Calculated properties

PBEsol predicts that AgAl2Co in P4/mmm (under -2.4% of biaxial strain in the (001) plane (on the ordered crystal's own axes)) has a density of states within about 0.4 eV of the Fermi level of 0.395 states/eV per atom, a spin polarisation near the Fermi level of 9.57 % and a largest spin moment on one atom of 0.424 μB.
rVV10 predicts that a neutral O vacancy (site 5 of 8) in O2Si in P1 (24-atom cell) has a calculated widest gap near the Fermi level of 4.607 eV and a calculated gap between filled and empty levels of 4.607 eV. In experiments on undoped O2Si (phase not stated), the band gap is 9.0 eV (300 K).
MS2 gives ReSTe in P63mc a density of states within about 0.2 eV of the Fermi level of 0.756 states/eV per atom.
LAK predicts that the (010) facet of HfO4Sn in Cmmm (13.6 Å film) has a calculated band gap of 2.51 eV.